According to optB88-vdW//rev-vdW-DF2, CH3CHC adsorbed on the ZrAl3(110) surface, D0₂₃ structure, Al-terminated (remark: the same calculation in rev-vdW-DF2 missed its lab check) has a formation energy (against CH4(g) and H2(g)) of 2.72 eV.

According to r2SCAN, the iron interstitial (Fe_i) in the vicinity of the Si(001)–SiO2 interface (structural model 2) (1.5 Å into the Si from interface 1, bonded to 4 O at charge +2, bonded to 6 Si at charge -2, Fermi level at the VBM of Si, against bcc Fe) (remark: one site in one model; includes a wider rearrangement of the stack; its rebonding leaves an atom further out short of a bond; the defect moves or rebonds away from this site; not checked against measurements) has a formation energy (charge -2) of 4.64 eV.

At the HISS level, interstitial H near the interface of Si2N2O on Si(001) (2.7 Å into the Si from interface 1, bonded to 1 N at charge +1, bonded to 1 Si at charge -1, Fermi level at the VBM of Si, against H2 molecules) (remark: one site in one model; not checked against measurements) shows a formation energy (charge 0) of 1.46 eV and a formation energy (charge -1) of 2.43 eV.

At the RPBE//rev-vdW-DF2 level, atomic oxygen adsorbed on molybdenum (110) with PF3 preadsorbed at 3.6 per nm² (surface cell area 1.12 nm²) (remark: the same calculation in rev-vdW-DF2 missed its lab check on clean surfaces) shows a formation energy (against H2O(g) and H2(g)) of -1.46 eV and a change in adsorption energy from the clean surface (positive if weaker) of -0.06 eV.

At the r²SCAN+rVV10//rev-vdW-DF2 level, SiCl2CH3 on a NiSi(010) surface terminated by both Ni and Si atoms (indexed with b < a < c) (remark: the same calculation in rev-vdW-DF2 missed its lab check) shows a formation energy (against CH4(g), SiH4(g), HCl(g) and H2(g)) of -2.79 eV.

At the r2SCAN level, an O vacancy near the interface of amorphous Al2O3 on β-Ga2O3(-201) (3.3 Å into the β-Ga2O3 from interface 1, at a site bonded to 3 Ga, Fermi level at the VBM of β-Ga2O3, against O2 molecules) (remark: one site in one model; not checked against measurements) shows a formation energy (charge +2) of 0.66 eV, a formation energy (charge +1) of 2.93 eV and a formation energy (charge 0) of 4.92 eV.

According to r²SCAN+rVV10//rev-vdW-DF2, atomic H adsorbed on Al/Sc-terminated Al3Sc(111) precovered with 5.2 I per nm² (1.16 nm² cell) (remark: the same calculation in rev-vdW-DF2 missed its lab check on clean surfaces) has a formation energy (against H2(g)) of -0.40 eV and a change in adsorption energy from the clean surface (positive if weaker) of 0.10 eV.

At the HISS level, interstitial O near the interface of amorphous HfO2 on amorphous InGaZnO4 (0.0 Å into the amorphous HfO2 from interface 1, bonded to 2 O at charge +2, bonded to 1 Ga + 1 Hf + 1 Zn at charge -2, Fermi level at the VBM of amorphous InGaZnO4, against O2 molecules) (remark: one site in one model; its depth differs with its charge; not checked against measurements) shows a formation energy (charge +2) of -2.48 eV.

According to HSE06, interstitial H near the interface of amorphous Y2O3 on amorphous SiO2 (3.7 Å into the amorphous Y2O3 from interface 1, bonded to 1 O at charge +1, bonded to 3 Y at charge -1, Fermi level at the VBM of amorphous Y2O3, against H2 molecules) (remark: one site in one model; includes a wider rearrangement of the stack; the H stays a proton, with its electrons on the stack's own atoms; not checked against measurements) has a formation energy (charge 0) of 1.72 eV.

According to HSE06, interstitial O near the interface of amorphous HfO2 on amorphous SiO2 (4.0 Å into the amorphous SiO2 from interface 1, bonded to 2 O at charge +2, bonded to 3 Hf at charge -2, Fermi level at the VBM of amorphous HfO2, against O2 molecules) (remark: one site in one model; the defect moves or rebonds away from this site; its depth differs with its charge; not checked against measurements) has a formation energy (charge -1) of 3.46 eV.

According to optB88-vdW//rev-vdW-DF2, Ni(CH3CH(CH2)NCHCHNCH(CH3)CH3)(iPr-dad) adsorbed on Al-terminated NiAl(100) (iPr-dad: 1,4-diisopropyl-1,4-diazabutadiene) (remark: the same calculation in rev-vdW-DF2 missed its lab check) has a formation energy (against Ni(s), CH4(g), NH3(g) and H2(g)) of 8.89 eV.

According to HISS, N occupying the oxygen site in a-InGaZnO4 cooled from the melt at 270 K/ps (O site whose first shell was Ga (1.87, 1.92 Å), In (2.18 Å) and Zn (2.22 Å), electron chemical potential at the CBM, atomic chemical potentials set by ½N2 and ½O2) (remark: a learned potential made the glass; not checked against measurements, and a related check on crystals missed; one site in one model; may include the glass's own relaxation) has a formation energy (charge +1) of 5.59 eV.

At the optB88-vdW//rev-vdW-DF2 level, CC(O)O adsorbed on Ir(100) (remark: the same calculation in rev-vdW-DF2 missed its lab check) shows a formation energy (against CH4(g), H2O(g) and H2(g)) of 3.05 eV.

At the HISS level, interstitial hydrogen near the interface between amorphous La2O3 and the underlying amorphous SiO2 (depth 3.0 Å in a-La2O3 from interface 2, q = +1: 1 La and 1 O neighbours, q = -1: 3 La neighbours, E_F = E_VBM(a-La2O3), referenced to gas-phase H2) (remark: one site in one model; its depth differs with its charge; not checked against measurements) shows a formation energy (charge +1) of -3.97 eV and a formation energy (charge -1) of 3.42 eV.

At the r²SCAN+rVV10 level, an O vacancy near the interface of amorphous Al2O3 on SnO(001) (4.9 Å into the amorphous Al2O3 from interface 2, at a site bonded to 3 Al, Fermi level at the VBM of SnO, against O2 molecules) (remark: one site in one model; not checked against measurements) shows a formation energy (charge +1) of 7.20 eV and a formation energy (charge 0) of 6.75 eV.

At the HISS level, an interstitial O defect in the near-interface region of an amorphous HfO2/monolayer MoS2 stack (0.1 Å into the monolayer MoS2 from interface 1, bonded to 1 S at charge 0, bonded to 1 H + 1 Hf at charge -2, Fermi level at the VBM of monolayer MoS2, against O2 molecules) (remark: one site in one model; the defect moves or rebonds away from this site; not checked against measurements) shows a formation energy (charge -2) of 2.76 eV.

According to r²SCAN+rVV10//rev-vdW-DF2, adsorbed H atom on the Si-terminated (011) surface of IrSi (cell axes b < a < c) carrying 15.3 preadsorbed Si per nm² (surface cell area 1.57 nm²) (remark: the same calculation in rev-vdW-DF2 missed its lab check on clean surfaces; the surface itself rearranges; the layer is metastable) has a formation energy (against H2(g)) of -0.90 eV and a change in adsorption energy from the clean surface (positive if weaker) of -0.37 eV.

According to r²SCAN+rVV10//rev-vdW-DF2, Hf(HF)(NH)F adsorbed on Hf/N-terminated HfN(100) (remark: the same calculation in rev-vdW-DF2 missed its lab check; some starts fell apart, so it may be short-lived) has a formation energy (against Hf(s), HF(g), NH3(g) and H2(g)) of -4.36 eV.

According to RPBE//rev-vdW-DF2, SiH2CH3 on Si-terminated Mo3Si(110) with 17.7 Mo atoms per nm² preadsorbed (surface cell area 1.35 nm²) (remark: the same calculation in rev-vdW-DF2 missed its lab check on clean surfaces; an adsorbed state may be short-lived) has a formation energy (against CH4(g), SiH4(g) and H2(g)) of -1.08 eV and a change in adsorption energy from the clean surface (positive if weaker) of -0.67 eV.

According to r2SCAN, a Si vacancy near the interface of coherently strained Ge on Si(001) (0.7 Å into the Si from interface 1, at a site bonded to 2 Ge + 2 Si, Fermi level at the VBM of Ge, against Si) (remark: one site in one model; a nearby site is lower; a lower state of another sort isn't counted; not checked against measurements) has a formation energy (charge 0) of 3.12 eV, a formation energy (charge -1) of 2.84 eV and a formation energy (charge -2) of 2.78 eV.

According to HSE06, an As vacancy in the interfacial region of pseudomorphic In0.5Al0.5As on In0.5Ga0.5As(001) (8.1 Å into the In0.5Al0.5As from interface 2, at a site bonded to 2 Al + 2 In, Fermi level at the VBM of In0.5Ga0.5As, against grey As) (remark: one site in one model; not checked against measurements) has a formation energy (charge +1) of 2.60 eV, a formation energy (charge 0) of 3.43 eV and a formation energy (charge -1) of 4.09 eV.

According to HISS, Al_Ga point defect near the interface of a coherent Al0.25Ga0.75N epilayer on GaN(0001) (4.2 Å into the GaN from interface 2, the N face, (000-1), of GaN against Al0.25Ga0.75N, at a site bonded to 4 N, Fermi level at the VBM of GaN, against fcc Al and α-Ga) (remark: one site in one model; a hybrid's energy for a metal is a doubtful reference; not checked against measurements) has a formation energy (charge 0) of -1.94 eV.

According to r2SCAN, N on O's site near the interface of amorphous Al2O3 on amorphous InGa3Zn2O8 (1.1 Å into the amorphous InGa3Zn2O8 from interface 1, at a site bonded to 2 Ga + 1 In, Fermi level at the VBM of amorphous InGa3Zn2O8, against N2 molecules and O2 molecules) (remark: one site in one model; not checked against measurements) has a formation energy (charge 0) of 4.49 eV and a formation energy (charge -1) of 5.21 eV.

According to HISS, near-interface Ga_Hf in an a-HfO2/a-InGa3Zn2O8 stack (0.8 Å into the amorphous HfO2 from interface 2, at a site bonded to 6 O, Fermi level at the VBM of amorphous InGa3Zn2O8, against α-Ga and hcp Hf) (remark: one site in one model; a hybrid's energy for a metal is a doubtful reference; not checked against measurements) has a formation energy (charge +1) of 5.04 eV, a formation energy (charge 0) of 7.52 eV and a formation energy (charge -1) of 8.66 eV.

At the r2SCAN level, a near-interface Ga vacancy, Al2SiO5 on (0001) GaN (6.1 Å into GaN from interface 1, Ga-face (0001) GaN against Al2SiO5, site bonded to 4 N, E_F at the GaN VBM, μ_Ga from α-Ga) (remark: one site in one model; the defect moves or rebonds away from this site; not converged with the cell's size; not checked against measurements) shows a formation energy (charge +3) of 6.29 eV.

At the HSE06 level, interstitial silver near the interface between amorphous Al2O3 and the underlying amorphous InGaZn4O7 (0.1 Å into the amorphous InGaZn4O7 from interface 1, bonded to 4 O at charge +3, bonded to 4 O + 1 Zn at charge +1, Fermi level at the VBM of amorphous InGaZn4O7, against fcc Ag) (remark: one site in one model; not converged with the cell's size; its depth differs with its charge; a hybrid's energy for a metal is a doubtful reference; not checked against measurements) shows a formation energy (charge +3) of -1.76 eV and a formation energy (charge +2) of -1.22 eV.

According to rev-vdW-DF2, Ru(C6H6) adsorbed on Al/Ru-terminated RuAl(110) (remark: this method missed its lab check) has a formation energy (against Ru(s), CH4(g) and H2(g)) of 5.77 eV.

According to RPBE//rev-vdW-DF2, SiFI2 adsorbed on Si-terminated Mo5Si3(110) (remark: the same calculation in rev-vdW-DF2 missed its lab check) has a formation energy (against HF(g), SiH4(g), HI(g) and H2(g)) of -2.32 eV.

According to HSE06, a single added water, H₂O or 2OH, in amorphous In–Ga–O (In:Ga = 1:5 at.) (mean over sites at the edges of voids, E_F at the conduction-band minimum, relative to water vapour) (remark: a learned potential made the glass; not checked against measurements, and a related check on crystals missed; without dispersion) has a formation energy (charge 0, as two hydroxyls) of -0.69 eV and a formation energy (charge 0, as a whole molecule) of -0.31 eV.

According to r2SCAN, substitutional Al on the Ga site near the interface of Al2O3 on GaN(0001) (6.1 Å into the GaN from interface 1, the Ga face, (0001), of GaN against Al2O3, at a site bonded to 4 N, Fermi level at the VBM of GaN, against fcc Al and α-Ga) (remark: one site in one model; not checked against measurements) has a formation energy (charge 0) of -1.92 eV.

At the r2SCAN level, interstitial oxygen near the interface between amorphous HfO2 and the underlying amorphous In3GaZn2O8 (in a-HfO2, 5.1 Å from interface 1, nearest neighbours 3 Hf + 1 O (q = +2) and 3 Hf (q = -2), E_F at the top of the a-In3GaZn2O8 valence band, vs. O2 molecules) (remark: one site in one model; the defect moves or rebonds away from this site; not checked against measurements) shows a formation energy (charge 0) of 0.61 eV and a formation energy (charge -1) of 0.92 eV.

According to rev-vdW-DF2, cyclo[CH2CH2CH2CHCH2CH2CHCH] on the Al/Cu-terminated η2-CuAl(001) surface (b < c < a setting) (remark: this method missed its lab check) has a formation energy (against CH4(g) and H2(g)) of 6.14 eV.